Calculated properties

r2SCAN gives RuIrPtNiAl4 (Pmmm) a polycrystalline shear wave velocity of 3.115 km/s and an elastic Debye temperature θD of 439.0 K. PBE gives the (110) face of zinc-blende Si0.5Ge0.5 (d_slab = 11.9 Å, hydrogen termination) a VBM depth below vacuum of 4.52 eV. PET-OMat-S (machine-learned potential) gives gray As (R-3m) a largest normal-mode wavenumber at the simulation cell's Brillouin-zone center of 257.0 cm-1. LDA predicts that the (11-20) face of MoSiC2 (P63mc, #186) (d_slab = 7.7 Å) has a calculated band gap of 0.00 eV. PBEsol gives AgCo2 (I4/mmm, #139) (remark: without LO-TO splitting) a top zone-centre optical mode of 265 cm-1. r2SCAN+rVV10 predicts that a nanosheet of MoSeTe (Pnma, #62) (2-layer slab) (remark: doubtful) has a density of electronic states g(E) within roughly 0.2 eV on either side of the Fermi level of 0.174 states/eV per atom. PBE predicts that the neutral Ni vacancy (VNi) in Ni2ScSi2 (I4/mmm, #139) (25 atoms/cell) has an average outward movement of the atoms coordinating the defect site of -0.209 Å and a largest displacement of a host atom of 0.210 Å. SevenNet-l3i5+D3(BJ) (machine-learned potential) predicts that ordered HfSe1.5S0.5 (P-3m1, #164) has a G_VRH of 22.30 GPa, an E_Hill of 55.86 GPa, a single-crystal elastic constant C11 of 106.2 GPa, a single-crystal elastic constant C12 of 30.06 GPa, a single-crystal elastic constant C13 of 13.55 GPa and a single-crystal elastic constant C33 of 45.75 GPa.